First-principles data

crystal  symmetry  method  remark  formation energy [eV per atom]
tetragonal Sr$_4$LiAg$_3$Te$_4$F$_4$  I-42m  r2SCAN  -  -2.27
Ba2AuN  R-3m  HSE06  -  -0.51
tetragonal NbAu$_2$Ag intermetallic  P4/mmm  LDA  doubtful: it includes the strain energy of another functional's geometry  -0.11
monoclinic ZnCdHgO$_3$ (zinc cadmium mercury oxide)  C2/m  BEEF-vdW  -  -0.85
K2TlCl3  Immm  r²SCAN+D3(BJ)-ATM  -  -1.93
orthorhombic ordered BaCuP$_{0.5}$Sb$_{0.25}$As$_{0.25}$  Imm2  OFR2  doubtful: it includes the strain energy of another functional's geometry  -0.81
orthorhombic CsRbTe$_3$ (cesium rubidium telluride)  Cmc2$_1$  r2SCAN  -  -0.90
trigonal HfTi$_2$TaN$_4$ (hafnium titanium tantalum nitride)  P3m1  HSE06  -  -1.58